CH₃CH₂CH₃ adsorbate on a Si/Ti-terminated (131) slab of C54-type TiSi₂ (bulk axes a < b < c)
functional: detailed balance with unit sticking on rev-vdW-DF2
remark: this method missed its lab check on binding energies
log10 k_des(200 °C) in s⁻¹: 9.0
log10 k_des(300 °C) in s⁻¹: 10.1
log10 k_des(400 °C) in s⁻¹: 10.8